Re3BeAlSi4 [P1] | DFT-r2SCAN | E_form -0.4 eV per atom
LaZrZn2 [P4/mmm, #123] | DFT-r2SCAN | E_form -0.3 eV per atom
NiAs-type scandium monotelluride [P63/mmc, #194] | DFT-r2SCAN | E_form -1.3 eV per atom
KAlF4 (potassium aluminum tetrafluoride) [Cmcm, #63] | DFT-r2SCAN | E_form -3.7 eV per atom
La2TeI2 [R-3m, #166] | rev-vdW-DF2 | E_form -1.5 eV per atom
Li2Pd2O3 [Immm, #71] | DFT-r2SCAN | E_form -1.1 eV per atom
CeThOsIr [Amm2, #38] | DFT-r2SCAN | E_form -0.6 eV per atom
HgZnSe2 [P-4m2] | r²SCANh | E_form -0.6 eV per atom
nepheline (NaAlSiO4) [P63, #173] | r²SCAN+rVV10 | E_form -3.0 eV per atom; vs measured: formation enthalpy -2092.1 kJ/mol, or -3.0976 eV/atom (nepheline, 298.15 K)
BaBe4O5 [Fmm2] | DFT-r2SCAN | E_form -2.9 eV per atom
RbFeSe2 [I-42d, #122] | r²SCAN+rVV10 | E_form -0.8 eV per atom
LiGeBr3 [P1, #1] | DFT-r2SCAN | E_form -1.0 eV per atom